Computed values

With HISS, we obtain for an O vacancy near the interface of SiO2 on 4H-SiC(1-100) (0.4 Å into the amorphous SiO2 from interface 1, at a site bonded to 2 Si) (remark: one site in one model; its rebonding leaves an atom further out short of a bond; involves a charge that breaks a bond of the interface's own; the same calculation in HSE06 missed its lab check) a transition level above valence band of 4H-SiC (0/-1) of 2.94 eV.
With HSE06-D3(BJ)//r²SCAN+rVV10, we obtain for the reaction OH* + AcOH → OAc* + H2O (surface group's replacement) on hydroxylated bixbyite In2O3(111), with 3.4 bridging OH per nm² (1.78 nm² cell) (remark: not checked against measurements; a more strongly bound state lies off this path) an adsorption energy before reaction (negative if bound) of -0.75 eV.
With HSE06 (relaxed in HSE06), we obtain for an O vacancy holding one H in amorphous In-Mg oxide (In:Mg = 5:1) (remark: a learned potential made the glass; not checked against measurements; the RPA puts such levels lower in energy; only 6 of 12 sites gave a value; leaves out sites that trap nothing; some of its traps are shallow in r2SCAN, and may ionise in a larger cell) a standard deviation over sites of the transition level (+1/-1) of 0.34 eV and a standard deviation over sites of the transition level (+1/-1, after any downhill hop at each charge) of 0.39 eV.
With PW6B95-D3(BJ) on a saddle from the learned potential OrbMol-v2, we obtain for the vapor-phase oxidative addition (OA) step MoBr₄ + CH₄ → MoH(CH₃)Br₄ (remark: not checked against measurements; DFT didn't confirm this saddle) a transition-state electronic energy relative to the separated reactants (triplet path) of 328.2 kJ/mol.
With r²SCAN+rVV10, we obtain for a bilayer of ZrSSe (S-Zr-Se from the bottom) on ZrSSe (Se-Zr-S from the bottom) sliding from AcB CbA to AcB AcB stacking (stacking notation starts at the bottom, capitals mark anions) (remark: not checked against measurements) a peak interlayer shear stress (out of AcB AcB stacking) of 394 MPa.
Calculations on the homogeneous gas-phase protolytic reaction between TaCl₂F₃ and HCl producing TaCl₃F₂ and HF with PW6B95-D3(BJ)//ωB97X-D3(BJ) (remark: the same calculation in ωB97M-V missed its lab check on activation energies; the saddle lies below the separated products) yield an activation enthalpy at 298 K (from separated reactants, singlet path) of 19.9 kJ/mol.
Calculations on an H atom (neighbours Ga at 1.55 Å (which has 3 O), Ga at 2.17 Å (4 O); nearest O at 2.42 and 2.63 Å) at an O vacancy with one H 3.4 Å away (charge +1; as H on metal; the missing O was bonded to 2 Ga and 1 Zn; the metals nearest to the vacant site are Ga at 1.7 Å, Ga at 2.0 Å, Zn at 2.1 Å, Ga at 3.3 Å and Zn at 3.4 Å) in gallium zinc oxide (amorphous, 2 Ga per 1 Zn) with r2SCAN meta-GGA (remark: such values missed their lab check, which had only other elements; a learned potential made the glass) yield a quadrupole coupling C_Q of ²H of 0.074 MHz and a field-gradient asymmetry η of 0.16.
With r2SCAN meta-GGA, we obtain for an O atom (bonded to 3 Ga at 1.83 to 1.95 Å) (the 2nd highest in coupling of 3 such) in indium gallium oxide (amorphous, 1 In per 5 Ga) (defect-free, melt-quenched sample 7) (remark: such values missed their lab check; a learned potential made the glass) a quadrupole coupling C_Q of ¹⁷O of 5.62 MHz and a field-gradient asymmetry η of 0.53.
With r²SCAN+rVV10, we obtain for rock-salt AlN co-doped with 4.17 at.% Ca and 4.17 at.% Sn (cation basis) (σ = 0, single SQS configuration, Al₄₄Ca₂Sn₂N₄₈) a mean Bader charge of Al of 2.54 e, a mean Bader charge of Sn of 2.28 e, a mean Bader charge of Ca of 1.37 e and a mean Bader charge of N of -2.48 e.
Calculations on the gas-phase ligand exchange Ti(CH3CH(CH3)O)4 + Al(CH3)3 → Ti(CH3CH(CH3)O)3(CH3) + Al(CH3CH(CH3)O)(CH3)2 with collision-limit rate theory on ωB97M-V//ωB97X-D3(BJ) (remark: not checked against measurements; no saddle was found, and the real rate may be far lower; the pair may be trapped as a complex) yield a log10 of an upper bound on the reaction probability per collision (100 °C, high-pressure limit) of -0.3, a log10 of an upper bound on the reaction probability per collision (200 °C, high-pressure limit) of -0.2, a log10 of an upper bound on the reaction probability per collision (300 °C, high-pressure limit) of -0.1 and a log10 of an upper bound on the reaction probability per collision (400 °C, high-pressure limit) of -0.1.
Calculations on the Σ5 (310)[001] symmetric tilt grain boundary in CsCl-type NiAl (0 K tensile test along the GB normal without lateral cell relaxation, 450 eV cutoff, 112-site bicrystal with a minimum width of 5.7 Å and a boundary every 13 Å) with r2SCAN meta-GGA yield a mean lateral stress (at the highest normal stress, tension positive) of 15.2 GPa and a shear stress on the boundary plane (at the highest normal stress) of 0.0 GPa.
Calculations on Ge_Zn-doped MgZnO₂ (Pmc21) at 6.25% site fraction, 1.3×10²¹ Ge/cm³ (ordered (non-random) alloy, ordered array of neutral dopants, undoped-host r2SCAN cell, site point group Cs, SOC off) with LAK on r²SCAN geometries (remark: not checked against measurements) yield a calculated band gap of the undoped host of 2.852 eV.
With LAK with a full core hole on r²SCAN geometries, we obtain for an O atom (neighbours Ga at 1.84 Å (which has 4 O), Ga at 1.86 Å (4 O), Zn at 2.13 Å (4 O), In at 2.62 Å (6 O)) in amorphous indium gallium zinc oxide with an atomic ratio of In:Ga:Zn = 3:2:1 (quenched, defect-free, sample ID 3, 1 eV broadening applied, energy calibrant: measured ZnO peak) (remark: such values missed their lab check; a learned potential made the glass) an onset of the O K-edge absorption (where the cross-section reaches 0.25 Mb) of 532.41 eV, a centroid of the O K-edge absorption (over 528 to 548 eV) of 538.70 eV, a peak energy of the O K-edge absorption (1st of 2 peaks) of 536.3 eV and a peak energy of the O K-edge absorption (2nd of 2 peaks) of 546.1 eV.
With DD-r²SCAN, we obtain for a vacancy on the oxygen sublattice neighboring a fluorine dopant on an oxygen site (VO–FO) in alpha-quartz silica (P3₂21) (total magnetic moment 1 μB for q = 0 and 0 μB for q = -1, metastable configuration at q = 0) (remark: it has rearranged away from the named sites; such values missed their lab check) a vertical emission energy if radiative (electron capture at charge 0) of 0.77 eV, a vertical photoionization energy (electron release from charge -1) of 7.12 eV, a vertical emission energy if radiative (hole capture at charge -1) of 3.46 eV and a vertical photoionization energy (hole release from charge 0) of 9.81 eV.
Calculations on CoSi2 (Fm-3m) (fluorite-type structure, in tension along [211], other stresses relaxed) with r2SCAN meta-GGA (remark: past the first instability in r2SCAN) yield a strain energy (at 10% tensile strain) of 67.4 meV/atom, a strain energy (at 11.2% tensile strain) of 82.7 meV/atom, a strain energy (at 11.9% tensile strain) of 90.4 meV/atom, a strain energy (at 12.5% tensile strain) of 98.2 meV/atom, a strain energy (at 13.8% tensile strain) of 115.0 meV/atom and a strain energy (at 15% tensile strain) of 133.9 meV/atom.
With r²SCAN+rVV10, we obtain for rhodium (111) surface, bare before adsorption, with 24.1 × 10¹⁴ O atoms/cm² adsorbed (simulation cell with a 0.75 nm² cross-section parallel to the surface) (remark: a rebuilt layer, which a real surface needn't reach; from a provisional projection; r2SCAN+rVV10's magnetism here may be an artefact) a mean ICOHP of the intact back bonds to Rh before the modification (lifted surface Rh bonded to 4 O of the added atoms) of -1.31 eV and a mean ICOHP of the intact back bonds to Rh after the modification (lifted surface Rh bonded to 4 O of the added atoms) of -0.79 eV.
With DFT (PBEsol), we obtain for a vacancy on the aluminum sublattice neighboring nitrogen in an interstitial position (V_Al–Nᵢ) in tantalum trialuminide (I4/mmm) (vacancy at the 2b Wyckoff position of Al, Strukturbericht D0_22) (remark: not checked against measurements) a formation energy relative to that of N's most stable site (extreme Al-rich limit, where a native defect costs no energy) of 2.15 eV, a formation energy relative to that of N's most stable site (extreme Ta-rich limit, where a native defect costs no energy) of 0.17 eV and a formation energy relative to that of N's most stable site (chemical potentials midway between their two extremes) of 0.64 eV.
Calculations on planar-constrained hexagonal h-ZnO with 4.17% of the cations replaced by Na and 4.17% by B (σ = 0, single SQS configuration, Zn₄₄Na₂B₂O₄₈) with DFT-LDA (remark: not checked against measurements) yield an energy relative to the wurtzite phase of 143.2 meV per formula unit.
Calculations on the etch step NF3(g) → 2 F (each on 3 Ni) + NF (on 3 Ni) (NF3 breaking its N-F bond) on bare Ni(111) surface (simulation cell with a 0.83 nm² cross-section parallel to the surface) with r²SCAN+rVV10 yield a F-N distance at the transition state (a bond that the reaction breaks) of 1.56 Å and a lower bound on the transition state's imaginary frequency of 270 cm-1.
With ωB97X-D3(BJ), we obtain for the reactant complex (RC) of the oxidative addition Pt(CH₃)₂(g) + HBr(g) → PtH(CH₃)₂Br(g) (2S+1 = 1) an entropy at 298 K and 1 bar relative to the separated reactants of -118.8 J/(mol K) and a total Hirshfeld charge on the first reactant's atoms of -0.17 e.
With ωB97X-D3(BJ), we obtain for gaseous W(CO)4(NMe3) (name: tetracarbonyl(trimethylamine)tungsten) a Hirshfeld charge on the W atom of 0.11 e, a least positive Hirshfeld charge on one carbonyl ligand of -0.15 e, a most positive Hirshfeld charge on one carbonyl ligand of -0.07 e and a Hirshfeld charge on the trimethylamine ligand of 0.32 e.
With HSE06 on r²SCAN geometries, we obtain for an In atom (bonded to 6 O; 2.96 Å from the defect) at interstitial H (charge -1; as a hydroxyl; nearest metals In at 2.5 Å, In at 2.5 Å, In at 2.8 Å, In at 3.0 Å and In at 3.3 Å) in indium gallium oxide (amorphous, 3 In per 1 Ga) (remark: such values missed their lab check, which had only other elements; a learned potential made the glass; it may ionize in a larger cell; metals trap two of the electrons, and in HSE06 such forms are almost never as stable as charge +1; includes a lasting rearrangement of the glass) a quadrupole coupling C_Q of ¹¹⁵In of -119 MHz.
Calculations on an iron dopant on a titanium site (FeTi) in rutile (titanium dioxide) (spin magnetic moments of 3 and 4 μB in charge states +1 and 0, respectively) with HSE06 hybrid DFT (remark: one charge is never the lowest (negative U); the spin is unsure; a lower electronic state was found; depends on the cell's size; from an extrapolated curve; such barriers missed their lab check, and real ones can be far lower) yield a classical capture barrier from the configuration-coordinate curves (electron capture at charge +1) of 0.66 eV and a Marcus capture barrier (electron capture at charge +1) of 0.78 eV.
With r²SCAN+rVV10, we obtain for the band of the Ta-N stretch of N bonded to two C and Ta (2 modes per cell) at the reacting site after the step Ta(NMe2)5 → Ta(NMe2)4* + NMe2* on bare Ru(0001) surface (cell covering 1.0 square nanometres) (remark: not checked against measurements; the product may have lower forms) an infrared intensity (per cell, field normal to the surface) of 6.8 km/mol.
With transition-state theory with Eckart tunneling on PBE0-D3(BJ)//ωB97X-D3(BJ), we obtain for the gas-phase oxidative addition RhCl(CO)2 + HBr → RhHBrCl(CO)2 (remark: the same calculation in ωB97M-V missed its lab check on rates; overstated, as the saddle lies below the reactants; may be far slower at low pressure) a log10 of the rate constant in cm³ molecule⁻¹ s⁻¹ (100 °C, high-pressure limit) of -9.6, a log10 of the rate constant in cm³ molecule⁻¹ s⁻¹ (200 °C, high-pressure limit) of -9.8, a log10 of the rate constant in cm³ molecule⁻¹ s⁻¹ (300 °C, high-pressure limit) of -10.2 and a log10 of the rate constant in cm³ molecule⁻¹ s⁻¹ (400 °C, high-pressure limit) of -10.6.
With HSE06 hybrid DFT, we obtain for arsenic in an interstitial position (Asᵢ) in cubic scandium oxide (in the lowest-energy configuration along its migration path) (remark: not checked against measurements) a relaxation volume (charge -1, Fermi level at the valence band top) of 20.7 Å³ and a relaxation volume (charge -1, Fermi level at the conduction band bottom) of 19.4 Å³.
With TASK, we obtain for an O vacancy near the interface of Hf₀.₅Zr₀.₅O₂/SiO₂ on the (001) surface of Si (in amorphous Hf₀.₅Zr₀.₅O₂, 1.7 Å from the first SiO₂/Hf₀.₅Zr₀.₅O₂ interface (interface 2), site coordinated by 3 Hf) (remark: one site in one model; a metastable level in HSE06; the same calculation in HSE06 missed its lab check) a transition level above valence band of Si (+1/0) of 0.41 eV.
With rev-vdW-DF2, we obtain for an ordered monolayer of the sulfonic acid C18H38O3S (R-SO3H → RSO3* + ½ H2, R = octadecyl) on pristine Ir(111) (areal density 5.24 nm⁻², 1-molecule supercell) (remark: this kind of calculation missed its lab check) a monolayer thickness (from the uncoated surface's top atom to the molecules', not counting H) of 24.5 Å.
With r²SCAN+rVV10 with HSE06 band edges, we obtain for fluorine in an interstitial position (Fᵢ) in stibnite (antimony trisulfide) (remark: a lower state may be missing) a lowest stable charge of -1 e.
With rev-vdW-DF2, we obtain for the reaction Al(CH3)2Cl* → Al(CH3)2* + Cl* on Al-terminated RuAl(100) precovered with 6.5 CH3 per nm² (1.07 nm² cell) (remark: this method missed its lab check on clean surfaces' barriers; an adsorbed state may be short-lived; the saddle has no imaginary mode on a rigid slab; the layer rearranges into a higher form than its reference, and a lower one may exist) an activation barrier from the adsorbed reactant of 1.06 eV.
Calculations on hydrogen in an interstitial position neighboring a tin dopant on a zinc site (Hᵢ–Sn_Zn) in wurtzite zinc oxide (spin magnetic moments of 1 and 0 μB in charge states +2 and +1, respectively) with HSE06 + one-dimensional multiphonon theory (remark: one charge is never the lowest (negative U); the pair isn't bound at some charges; such values missed their lab check badly, and real capture can be far faster) yield a direct multiphonon capture cross-section at 150 K (hole capture at charge +1) of 7.7e-19 cm², a direct multiphonon capture cross-section at 450 K (hole capture at charge +1) of 1.1e-17 cm², a direct multiphonon capture coefficient at 300 K (hole capture at charge +1) of 4.4e-11 cm³/s and an activation energy of the capture cross-section near 300 K (hole capture at charge +1) of 0.06 eV.
With HSE06 hybrid DFT, we obtain for an O vacancy with added 2 F near the interface of SiO2 on relaxed Si0.5Ge0.5(001) (0.0 Å into the amorphous SiO2 from interface 1) (remark: one site in one model; not checked against measurements) a passivation reaction energy (negative if exothermic) exchanging atoms with F2 molecules (Fermi level at mid-gap of Si0.5Ge0.5) of -8.04 eV and a passivation reaction energy (negative if exothermic) from 2 HF, releasing H2 (Fermi level at mid-gap of Si0.5Ge0.5) of -2.23 eV.